Calculated properties

When Cs2TlSbBr6 (Fm-3m, cubic) is calculated with r²SCAN, the hole mass in the heaviest direction is 0.17 mₑ, the holes' distance to the next band at their edge is 2.03 eV and the mean mass of the heavier carrier is 0.31 mₑ.
When PtGeSe (P213, cubic) is calculated with r2SCAN+rVV10, the hole mass in the heaviest direction is 0.30 mₑ, the holes' distance to the next band at their edge is 0.64 eV, the electrons' least distance to the next band, among the states near their edge is 0.00 eV, the holes' least distance to the next band, among the states near their edge is 0.30 eV, the distance from the electrons' edge to the other spin's is 0.00 eV and the distance from the holes' edge to the other spin's is 0.00 eV.
When ScIn2GaCl6 (Fm-3m, cubic) is calculated with r2SCAN+rVV10, the hole mass in the heaviest direction is 0.64 mₑ, the holes' distance to the next band at their edge is 2.17 eV, the electrons' least distance to the next band, among the states near their edge is 0.25 eV, the holes' least distance to the next band, among the states near their edge is 2.05 eV, the distance from the electrons' edge to the other spin's is 0.00 eV and the distance from the holes' edge to the other spin's is 0.00 eV.
We ran r²SCAN on Li4Bi2O5 (Cmcm, orthorhombic) (remark: or more) and found that its hole mass in the heaviest direction is 50 mₑ.
When Li5CuI3Br3 (P31m, trigonal) is calculated with r2SCAN+D4 (remark: or more), the hole mass in the heaviest direction is 50 mₑ.
When CaCd2TeO6 (P21/c, monoclinic) is calculated with r²SCAN, the hole mass in the heaviest direction is 10.45 mₑ, the holes' distance to the next band at their edge is 0.13 eV, the electrons' least distance to the next band, among the states near their edge is 2.00 eV, the holes' least distance to the next band, among the states near their edge is 0.00 eV, the distance from the electrons' edge to the other spin's is 0.00 eV and the distance from the holes' edge to the other spin's is 0.00 eV.
We ran r²SCAN on CdSiN2 (I-42d, tetragonal) and found that its hole mass in the heaviest direction is 1.40 mₑ, its holes' distance to the next band at their edge is 0.70 eV, its electrons' least distance to the next band, among the states near their edge is 1.44 eV and its holes' least distance to the next band, among the states near their edge is 0.30 eV.
We ran r2SCAN+rVV10 on Hg3CdAs2I2 (Pmc21, orthorhombic) and found that its hole mass in the heaviest direction is 11.37 mₑ, its holes' distance to the next band at their edge is 0.02 eV, its electrons' least distance to the next band, among the states near their edge is 0.85 eV, its holes' least distance to the next band, among the states near their edge is 0.00 eV, its distance from the electrons' edge to the other spin's is 0.00 eV and its distance from the holes' edge to the other spin's is 0.00 eV.